First-principles data

Formula & System & Method & Remark & Result \\
\hline
α-cristobalite SiO2(101) with 4.9 single silanols per nm² & band of the wag of CH2 bonded to C and Mo (mixed with the rock of CH3 bonded to C; one mode per cell) at the reacting site after the step O-MoCl4* + AlEt3 → O-MoEtCl3* + AlEt2Cl (earlier: MoCl5 binds at O-H and loses Cl as HCl), 1.6 nm² cell & r2SCAN+rVV10 & not checked against measurements; the product may have lower forms & per-cell infrared absorption intensity for light polarized normal to the surface 1.3 km/mol \\
otherwise H-passivated Si(001)-(2×1) surface & band of the antisymmetric Ge-H stretch of GeH3 bonded to Ge (2 modes per cell) at the reacting site after the step Ge2H6(g) → Ge2H5* + H* (at the two atoms of one dimer (bare Ge and bare Ge)), simulation cell of 2.4 nm² & PBEsol & not checked against measurements; the product may have lower forms; rough, from few k-points & integrated IR absorption intensity per cell, summed over both in-plane polarisations 220 km/mol \\
β-Si3N4(0001) with 6.0 NH2 and 6.0 NH per nm² & band of the twist of NH2 bonded to Hf and Si (mixed with the wag of NH2 bonded to Hf and Si; the higher in wavenumber of 2 such; one mode per cell) at the reacting site after the step N-HfCl2(NH2)* + NH3 → N-HfCl(NH2)2* + HCl (earlier: HfCl4 binds at N-H and loses Cl as HCl, then NH3 replaces the grafted group's Cl with NH2, releasing HCl), 1.5 nm² cell & PBEsol & not checked against measurements; the product may have lower forms; rough, from few k-points & integrated IR absorption intensity per cell, summed over both in-plane polarisations 98 km/mol \\